DFT results

PBEsol predicts that Nb8Ag in No. 139 has a DOS within ~0.2 eV of E_F of 0.954 states/eV per atom.
r2SCAN predicts that Na2InBiCl6 in No. 146 has a lowest optical phonon frequency at Γ (imaginary shown as negative) of 44.94 cm⁻¹, a relative permittivity ε_r (electronic contribution, averaged over directions) of 3.441, an isotropically averaged refractive index n(λ → ∞) of 1.855 and a signed birefringence (n_ε − n_ω) of 0.006.